First-principles data

According to HSE06+D3, alpha-CF4 (C2/c) (at 3 GPa) has a longest F–neighbour distance in the first coordination sphere of 1.323 Å and a ΔV/V$_{0}$ of -19.07 %.